Calculated properties

[derived from diffusion Monte Carlo on cohesion (with LDA's fixed nodes) and from the RPA on formation and cohesion (on r2SCAN's orbitals)] β-SrCN₂: cohesive energy missed by the RPA = 0.27 eV/atom